Calculated properties

| compound | space group | system | theory | remark | result |
|---|---|---|---|---|---|
| OH-terminated SiO2(101) (α-cristobalite, single silanols, 4.9 OH nm⁻²) | - | etch step (*CH2)SiF3 + HF(g) + NH3(g) → *CH3 + NH3(g) + SiF4(g) (HF breaking the last Si-C back bond, with NH3 as the proton's relay), 1.63 nm² cell | HSE06-D3(BJ)//r²SCAN+rVV10 with a ωB97M-V cluster correction | not checked against measurements; a proton is already shared or passed in the adsorbed state | co-adsorption energy of both molecules before reaction (negative if bound) -1.49 eV |
| monoclinic HfO2 | P21/c | F on O's site next to In on Hf's site, charge -1, spin 1/2, on the O site with 3 Hf at a mean 2.08 Å, about C1 symmetry, nucleus: F with 2 Hf at 2.09 to 2.18 Å, 1 In at 2.28 Å and 1 O at 2.37 Å, part of the defect, 2.28 Å from the atom with the most spin | PBEsol on HSE06 geometries | this charge is never the stable one | net spin on the atom (in its Voronoi cell) 0.052 electrons |
| Si(100)-(2×1) slab with one NH2 at the same end of every dimer in a row and one H at the opposite end | - | Cl atom (bonded to Ta; one of 5 alike) of intact adsorbed TaCl5, coverage 0.85 per nm² | r²SCAN+rVV10 | - | bond length Cl-Ta 2.34 Å; height above the adsorbate-free surface's top heavy atom 1.9 Å |
| zinc-blende BP | F-43m | interstitial Au | r²SCAN with HSE06 band edges | a lower state may be missing; not converged with the cell's size; spin-orbit coupling matters here, and is left out; less sure for a partly filled d or f shell | transition level above valence band (0/-1) 1.71 eV; transition level below conduction band (0/-1) 0.25 eV |
| Mo3Si (trimolybdenum silicide) | Pm-3n | vacancy-assisted Cu migration, on Mo's site, paired with a vacancy of Mo | r2SCAN | - | Bader charge of Cu (at the transition state) -0.38 e; magnetic moment of Cu (at the transition state) 0 μB; relaxation volume (at the transition state) -5.8 Å³; shortest Cu-Si distance (at the transition state) 2.41 Å; shortest Cu-Mo distance (at the transition state) 2.48 Å |
| reaction Ru(dmpd)2* → Ru(CH3C(CH2)CHC(CH2)CH2)(dmpd)* + H* on Ru(10-15) precovered with 11.8 H per nm² | - | 1.69 nm² cell, dmpd: 2,4-dimethylpentadienyl | optB88-vdW//rev-vdW-DF2 | the same calculation in rev-vdW-DF2 missed its lab check on clean surfaces' barriers | energy of the transition state relative to the gas-phase reactant -1.19 eV |
| SiCl2CH3* → CH3* + SiCl2* step on the ScSi(010) slab with Sc and Si in its terminating layer (bulk axis order c < a < b) | - | - | RPBE//rev-vdW-DF2 | not checked against measurements | reaction energy (each species adsorbed separately) 0.36 eV |
| vitreous GeO2 | - | one NH3 molecule | rev-vdW-DF2 on r²SCAN+rVV10 geometries | not checked against measurements; a learned potential made the glass | solution energy at the lowest site (from the free gas, negative if bound, median over 5 cells) -1.27 eV |
| Zn_2 cluster on the clean RuAl(110) surface | - | unreacted with the surface | PBEsol | the same calculation in r2SCAN+rVV10 missed its lab check | energy of the heaped or upright form less the flat-lying form 1.61 eV |
| CdSe (cadmium selenide) | F-43m | mode I cleavage on (110), cut between atomic planes 2.17 Å apart, with Cd and Se outermost on both sides | r2SCAN | on a k-mesh that may miss the band edges | theoretical band gap (at a rigid opening of 0.15 Å) 1.00 eV; theoretical band gap (at a rigid opening of 0.3 Å) 0.98 eV; theoretical band gap (at a rigid opening of 0.45 Å) 0.96 eV; theoretical band gap (at a rigid opening of 0.6 Å) 0.95 eV; theoretical band gap (at a rigid opening of 0.8 Å) 0.93 eV; theoretical band gap (at a rigid opening of 1.05 Å) 0.92 eV |
| aqueous conversion of [Co(C2H5O7P2)(H2O)3] (octahedral, quintet, ligand bound by 1 alcohol O and 2 phosphoryl O, protonated at phosphoryl O ×2) to [Co(C2H5O7P2)(H2O)4] (octahedral, quintet, ligand bound by 2 phosphoryl O, protonated at phosphoryl O ×2) | - | balanced by liquid water; ligand, in any protonation state: 1-hydroxyethane-1,1-diphosphonate | ωB97M-V/SMD//B3LYP-D4 with 12 explicit outer waters and a learned potential's vibrations | not checked against measurements; unsure by about 10 kJ/mol; a ligand is largely a radical, so the oxidation state is only formal | standard Gibbs energy change at 25 °C 26.0 kJ/mol |
| h-boron nitride | P63/mmc | Mg substitutional on B (Mg_B), net spin 1 μB at charge 0 and 0 μB at charge -1 | HSE06 | it has rearranged away from the named sites; such energies were too low in their lab check | vertical emission energy if radiative (electron capture at charge 0) 3.04 eV; vertical photoionization energy (electron release from charge -1) 4.28 eV; vertical emission energy if radiative (hole capture at charge -1) 1.27 eV; vertical photoionization energy (hole release from charge 0) 2.50 eV |
| otherwise clean GaAs(111)B-2×2 | - | reaction C(CH3)3* → H* + CH2C(CH3)2(g) (β-hydride elimination; the group's β H atom goes to the As atom that bore the alkyl) at two atoms of one trimer (As-C(CH3)3 and bare As), 1.66 nm² cell | transition-state theory on HSE06-D3(BJ)//r²SCAN+rVV10 | not checked against measurements; other bonds change too | log10 of the rate constant of crossing the barrier in s⁻¹ (from the start of the path, 400 °C) 5.0; log10 of the rate constant of crossing the barrier in s⁻¹ (from the start of the path, 550 °C) 6.8; log10 of the rate constant of crossing the barrier in s⁻¹ (from the start of the path, 700 °C) 8.0 |
| m-zirconia | - | Nb–C complex (Nb_Zr–C_O), charge 0, spin 1/2, on the O site with 4 Zr at a mean 2.21 Å, about C1 symmetry | DD-PBE0 on HSE06 geometries | this charge is never the stable one | net spin on all the C atoms 0.69 electrons; net spin on all the Nb atoms -0.01 electrons; net spin on all the O atoms 0.21 electrons; net spin on all the Zr atoms 0.11 electrons |
| rhombohedral lanthanum aluminate | - | Ru substitutional on La (Ru_La) | r2SCAN | the spin is unsure | local moment on the Ru atom (charge -2, in its PAW sphere) 2.79 μB |
| one Cl atom replacing one O atom in amorphous Ga-Zn oxide (Ga:Zn atomic ratio 2:1) | - | at an O site originally bonded to Ga at 1.94 Å, Zn at 1.97 Å, Zn at 1.98 Å, Ga at 2.13 Å | r2SCAN | a learned potential made the glass; not checked against measurements; one site in one model | reaction energy of filling the O vacancy (negative if favourable) (from ½Cl2, charge 0 when empty and +1 when filled, Fermi level at the conduction band minimum) -2.35 eV; reaction energy of filling the O vacancy (negative if favourable) (from ½Cl2, charge +2 when empty and +1 when filled, Fermi level at the conduction band minimum) -2.59 eV |
| 4H-SiC | P63mc | Al on Si's site next to a vacancy of C, on the hexagonal site of C and the quasi-cubic site of Si, net spin 1 μB at charge 0 and 0 μB at charge -1 | DD-r²SCAN | the spin is unsure | mass-weighted displacement ΔQ between the charge states (0/-1) 1.70 amu^½ Å; largest displacement of an atom between the charge states (0/-1) 0.16 Å |
| β-Si3N4(0001) with NH2 and NH coverages of 6.0 and 6.0 nm⁻² | - | band of the bend of NH bonded to Mo and Si (mixed with the Mo-N stretch of N bonded to C and Mo; one mode per cell) at the reacting site after the step N-H* + Mo(NtBu)2(NMe2)2 → N-Mo(NtBu)2(NMe2)* + HNMe2, 1.5 nm² cell | PBEsol | not checked against measurements; the product may have lower forms; rough, from few k-points | infrared intensity (per cell, summed over both in-plane directions) 35 km/mol |
| amorphous In-Ga-Zn-O (In:Ga:Zn = 5:1:6) | - | O atom (bonded to 4 Zn; 3.54 Å from the defect) at an O vacancy (charge +2; the missing O was bonded to 1 In and 2 Zn; nearest metals In at 2.2 Å, Zn at 2.7 Å, Zn at 2.8 Å, Zn at 2.8 Å and Zn at 3.0 Å) | HSE06 on r²SCAN geometries | such values missed their lab check; a learned potential made the glass; includes a lasting rearrangement of the glass | quadrupole coupling C_Q of ¹⁷O -1.76 MHz |
| clean Mo(110) surface | - | band of the antisymmetric Mo-O stretch of O bonded to three Mo (the higher in wavenumber of 2 such; one mode per cell) at the reacting site after the step OMe* → O* + CH3* (earlier: OMe is adsorbed alone), 1.1 nm² cell | PBEsol | not checked against measurements; the product may have lower forms | infrared intensity (per cell, field normal to the surface) 0.0 km/mol |
| SiH3SiH2 adsorbed on Si-terminated Mo5Si3(110) | - | - | optB88-vdW//rev-vdW-DF2 | the same calculation in rev-vdW-DF2 missed its lab check | formation energy (against SiH4(g) and H2(g)) -1.18 eV |
| the aqueous cleavage of the Zn-Se bond of Zn(OH)(H2O)2-SeH (a cluster model of ZnSe) by HCl | - | 3 further explicit waters, etchant at 1 mol/L, its parts already together, a path on which the metal first binds the new group | LC-ωPBE-D3(BJ)/SMD//B3LYP-D4 | this method missed its lab check; the change with temperature is unreliable; the metal has fewer neighbors than in many solids, so may react far more easily than its film; the metal may hold too few waters; ωB97M-V's barriers on metals are below measured ones | log10 of the Eyring rate per bond in s⁻¹ (80 °C, 1 mol/L of preassociated etchant) 4.3 |
| substitutional Mg on an Ga site with added H near the amorphous HfO2/amorphous InGaZnO4 interface | - | 3.1 Å into the amorphous InGaZnO4 from interface 1 | r2SCAN | one site in one model; includes a wider rearrangement of the stack; not checked against measurements | binding energy (positive if bound) relative to interstitial H 5.8 Å into the amorphous InGaZnO4 (Fermi level at mid-gap of amorphous InGaZnO4) 0.33 eV; binding energy (positive if bound) relative to interstitial H 5.8 Å into the amorphous InGaZnO4 (Fermi level at the CBM of amorphous InGaZnO4) 0.33 eV |
| gas-phase ligand-exchange reaction Ga(CH3)3 + SiCl(CH3)3 → Ga(CH3)2Cl + Si(CH3)4 | - | - | ωB97X-D3(BJ) | - | reaction entropy at 298 K and 1 bar -13.9 J/(mol K); zero-point contribution to the reaction enthalpy 3.3 kJ/mol |